V2CrMo in P4/mmm (on the lattice of V2CrMn) was studied in rSCAN, where its net magnetization equals 0.00 μB per atom.